Sc3TaNb2C6(010) [C2/m], 4.8 Å thick film by GGA-PBEsol -> average DOS within approximately ±0.2 eV of the Fermi level 0.501 states/eV per atom
Sc4SbBi3(010) [P2/c], 8.3 Å thick film by r2SCAN+SOC -> average DOS within approximately ±0.2 eV of the Fermi level 0.357 states/eV per atom
RuO3 [P6322] by HSE12 -> average DOS within approximately ±0.2 eV of the Fermi level 0.219 states/eV per atom
Co2Pt(110) [I4/mmm], 9.3 Å thick film by r²SCAN -> average DOS within approximately ±0.2 eV of the Fermi level 0.816 states/eV per atom, spin polarization near the Fermi level -54.98 %, maximum spin magnetic moment on a single atom 2.157 Bohr magnetons